Q: What does HSE06 (partly with r²SCAN force constants) + T-matrix and Boltzmann transport give for Pd_{Ga} in beta-gallium sesquioxide (space group No. 12) (octahedral Ga site, +1 charge state, free-carrier scattering neglected, defect concentration 1×10²⁰ cm⁻³, directionally averaged) (remark: the same calculation in r2SCAN missed its lab check on dopants that give free carriers; the defect's scattering is probably a little low)?
A: The thermal conductivity (lattice part, 200 K) is 25.2 W/mK, the thermal conductivity (lattice part, 400 K) is 11.2 W/mK and the thermal conductivity (lattice part, 600 K) is 7.36 W/mK.

Q: What does transition-state theory on HSE06-D3(BJ)//r²SCAN+rVV10 give for the etch step (*CH2)SiF3 + HCl(g) → *CH3 + SiClF3(g) (HCl breaking the last Si-C back bond) on α-cristobalite SiO2(101) surface with 4.9 single silanols/nm² (supercell cross-section 1.63 nm²) (remark: r2SCAN+rVV10 missed its lab check on barriers)?
A: The log10 of the elementary-step rate per free surface site in s⁻¹ from the gas at p = 1 Torr and T = 25 °C is -27.0, the log10 of the elementary-step rate per free surface site in s⁻¹ from the gas at p = 1 Torr and T = 250 °C is -14.5, the log10 of the elementary-step rate per free surface site in s⁻¹ from the gas at p = 1 Torr and T = 600 °C is -7.8, the log₁₀ of the surface reaction rate constant k (s⁻¹) from the adsorbed state at 25 °C is -24.5, the log₁₀ of the surface reaction rate constant k (s⁻¹) from the adsorbed state at 250 °C is -9.0 and the log₁₀ of the surface reaction rate constant k (s⁻¹) from the adsorbed state at 600 °C is -0.8.

Q: What does HSE06//r²SCAN+rVV10 give for the reaction NH2(surface) + 1/2 F2(g) → F(surface) + 1/2 N2(g) + H2(g) on GaN(10-10), with one NH2 on each top Ga and one H on each top N, after replacing 2.0 NH2 per nm² by F (0.99 nm² cell) (remark: not checked against measurements)?
A: The mean differential reaction energy over the range from zero to this coverage is -2.80 eV.

Q: What does r²SCAN with HSE06 band edges give for interstitial Mg in InAl3As4 (space group P-43m) (an ordered alloy, with the pure elements as reservoirs) (remark: a lower state may be missing; not checked against measurements)?
A: The energy of defect formation with the Fermi level at the gap centre is 1.16 eV and the favored charge state for the Fermi level at the gap center is 2 e.

Task: estimate the rev-vdW-DF2 result for the sublimation Ag3(C5HF6N2)3(s) → Ag3(C5HF6N2)3(g) (C5HF6N2 has SMILES FC(F)(F)c1cc(C(F)(F)F)[n-]n1) (molecular crystal, space group P-1, 2 formula units per primitive cell, an ordered model of a disordered crystal) (remark: this method missed its lab check on differences between like compounds; probably too high, as the crystal has no thermal expansion or disorder; a very soft mode may overstate the entropy and pressure).
Answer: ΔS_sub(298 K, 1 bar) 326 J/(mol K)

Task: estimate the DFT-LDA result for AlN, layered hexagonal, buckling suppressed by constraint, cation-site dopants Ca (8.33%) and Sn (8.33%) (fully relaxed, single Al40Ca4Sn4N48 SQS) (remark: not checked against measurements).
Answer: energy relative to the wurtzite phase 200.9 meV per formula unit

Task: estimate the DD-PBE0 on HSE06 geometries result for the Ge_{Zr}–Sc_{Zr} center in m-zirconium(IV) oxide (charge 0, spin 1/2, about C1 symmetry, nucleus: Sc with 6 O at 2.05 to 2.28 Å, part of the defect, 2.85 Å from the atom with the most spin) (remark: transition-metal guests' couplings missed their lab check; a lower, rearranged state exists).
Answer: isotropic ⁴⁵Sc hyperfine coupling constant A_iso 0.86 MHz and (A_∥ − a_iso)/2 for the ⁴⁵Sc nucleus 1.40 MHz

Q: What does r²SCAN+rVV10//rev-vdW-DF2 give for the dissociation of cyclo[CH(O)CHCH2CH2CHCH]* into chd* and O* on the Rh(100) surface (chd: 1,3-cyclohexadiene) (remark: not checked against measurements)?
A: The surface reaction energy ΔE, each adsorbate in its own cell is -0.70 eV.